First-principles data

Within rev-vdW-DF2, B₆N₅P (space group P6̄2m) is found to have a calculated band-gap energy of 1.09 eV.

Within PBE, VO₂ (space group I4₁/amd) is found to have an average DOS within approximately ±0.4 eV of the Fermi level of 0.633 states/eV per atom, a spin polarization near the Fermi level of 96.24 %, a largest local magnetic moment (spin contribution) of 1.081 μ_B and a structural energy difference relative to the C2/m form of 53.39 meV per atom.